Calculated properties

Q: What does DFT-r2SCAN give for NdGdZn$_2$As$_2$O$_2$ in P4mm, #99?
A: The total magnetic moment without the Nd 4f contribution is 0.00 μB per formula unit.

Task: estimate the r²SCAN+rVV10 result for Li$_2$CeNdSe$_4$ in P2/m, #10.
Answer: total magnetic moment without the Nd 4f contribution 0.00 μB per formula unit

Task: estimate the DFT-r2SCAN result for NdGdCu$_2$O$_2$S$_2$ in P4mm, #99.
Answer: total magnetic moment without the Nd 4f contribution 0.00 μB per formula unit